DFT results

Task: estimate the DFT (PBEsol) result for the polar Pca2₁ phase of Hf0.5Zr0.5O2 with 6.25 cat.% Si and 6.25 cat.% Ce (at zero stress, single quasirandom Hf14Zr14Si2Ce2O64 supercell without domain walls, tensor axes: 1 long axis, 3 along P (P = 0 in fluorite)) (remark: not checked against measurements).
Answer: stress-form piezoelectric constant (e33) -2.01 C/m2, stress-form piezoelectric constant (e31) -1.58 C/m2, stress-form piezoelectric constant (e32) -2.04 C/m2, stress-form piezoelectric constant (e15) -0.21 C/m2 and stress-form piezoelectric constant (e24) 0.82 C/m2

Task: estimate the DD-RSH-CAM result for a Ta_Al center in AlGaSb2 in P-4m2 (atomically ordered alloy).
Answer: zero-phonon line for electron capture in charge state +1 0.97 eV, Franck-Condon shift dFC for capture of an electron by a center of charge +1 0.06 eV, photoluminescence peak energy for radiative recombination of a conduction-band electron with the defect in charge state +1 0.91 eV and FWHM at 300 K of the luminescence from electron capture by a centre of charge +1 0.13 eV